Computed values

r2SCAN+D3(BJ)-ATM run on In4Al2P5Sb (P1, triclinic), selenium atom occupying a phosphorus lattice site (site 4 of 5), 1 in 10 finished: calculated largest gap near E_F = 0.728 eV, calculated E_gap (HOMO-LUMO) = 0.000 eV
DFT-r2SCAN run on Mg7CdSi4 (P-43m, cubic) finished: formation enthalpy = -0.2 eV/atom
DFT (LDA) run on PtNiS4 (P2/m, monoclinic), freestanding sheet, 1 layer finished: CBM depth below vacuum = 5.6 eV
HISS run on Pt5Ni (P-62m, hexagonal), (10-10) surface plane, 12.2 Å film (remark: doubtful: it includes the strain energy of another functional's geometry) finished: surface energy σ = 1.9 J m-2
rev-vdW-DF2 run on IrCuAl2 (Cmme) (remark: doubtful: it includes the strain energy of another functional's geometry) finished: formation enthalpy = -0.6 eV/atom
DFT-r2SCAN run on NiPt (I4_1/amd, tetragonal), (001) surface plane, 5.7 Å film finished: electronic DOS in a window of about ±0.2 eV centered on the Fermi energy = 1.100 states/eV per atom, DOS spin polarization near E_F = -68.69 %, highest spin moment of any atom = 1.068 μB
MS-PBEl run on Fe3Sn, (10-10)-oriented slab, about 9 Å thick finished: electronic DOS in a window of about ±0.2 eV centered on the Fermi energy = 0.609 states/eV per atom, DOS spin polarization near E_F = -28.89 %, highest spin moment of any atom = 2.623 μB
PET-OMat-S (machine-learned potential) run on Sc7Rh2Se2 (Imm2, orthorhombic) finished: K_0 = 81 GPa
DFT-r2SCAN run on Cd3S2Se (P6_3mc, hexagonal) finished: calculated band gap E_g = 1.2 eV
HISS run on W2Mo2STe7 (P3m1, trigonal), tin atom occupying a tungsten lattice site (next to 6 Te), 1 in 6 (remark: doubtful) finished: net spin magnetisation per cell = 0.222 μB, highest spin moment of any atom = 0.418 μB
DFT-HSE06 run on ScNbPt2Sn2 (Pmn21), neutral Sn-on-Pt antisite (next to 1 Nb, 3 Sc and 4 Sn), 24-atom cell, from the pure elements (remark: doubtful: it includes the strain energy of another functional's geometry) finished: defect formation enthalpy ΔH_f = 6.1 eV
PBEsol+DMFT run on hexagonal C40 TiSi2 finished: calculated band gap E_g = 0.0 eV; vs experiment: TiSi2 (face-centred orthorhombic, Fddd): band gap 0 eV (a metal, no gap)
DFT (LDA) run on α-CaF2, (311) surface plane, 6.5 Å film (remark: doubtful: it includes the strain energy of another functional's geometry) finished: surface energy σ = 1.1 J m-2; vs experiment: CaF2 (Fm-3m): surface energy 0.45 J/m² (298 K)
r2SCAN+rVV10 run on CoPdGe2Si2 (R3m, rhombohedral), (11-20) surface plane, 7.9 Å film finished: surface energy σ = 1.4 J m-2
DFT-HSE06 run on PdSn (Pnma, orthorhombic), (110) surface plane, 9.9 Å film finished: calculated band gap E_g = 0.0 eV; vs experiment: bulk PdSn (B31, Pnma): band gap 0 eV (a metal, no gap)
DFT-PBEsol run on BaPdAs (P-6m2, hexagonal), (11-20) surface plane, 4.3 Å film (remark: doubtful) finished: electronic DOS in a window of about ±0.2 eV centered on the Fermi energy = 1.050 states/eV per atom
DFT-PBEsol run on Ga2SSeTe (Cc) finished: K_0 = 29 GPa
DFT-HSE06 run on elpasolite Cs2NaSbCl6, neutral missing antimony atom, 40-atom cell finished: average outward relaxation of the first-neighbor shell around the defect = 0.267 Å, maximum host-atom displacement Δr_max = 0.620 Å
DFT-r2SCAN run on Co2Pt2NiAl (C2/m, monoclinic) finished: atomic volume = 13 A^3/atom
HSE06@PBE run on GaAl3As2P2 (Pm, monoclinic), neutral antisite phosphorus on the aluminum sublattice (site 3 of 3), 32-atom cell finished: calculated largest gap near E_F = 0.816 eV, calculated E_gap (HOMO-LUMO) = 0.533 eV
DFT-PBEsol run on Ti3Ir2Ge3 (P-62m, hexagonal) finished: formation enthalpy = -0.7 eV/atom
DFT-r2SCAN run on Ca3Au2AgIn3 (P-62m), (10-10) surface, 20.5 Å film finished: WF = 3.2 eV
HISS run on BaGa2Si2 (Cmcm, orthorhombic), neutral oxygen at an interstitial site, 30-atom cell finished: electronic DOS in a window of about ±0.4 eV centered on the Fermi energy = 0.089 states/eV per atom
DFT (LDA) run on MgCd2SeTe2 (Cm, monoclinic), neutral missing selenium atom (next to 2 Cd and 2 Mg), 36-atom cell finished: calculated largest gap near E_F = 1.202 eV, calculated E_gap (HOMO-LUMO) = 1.202 eV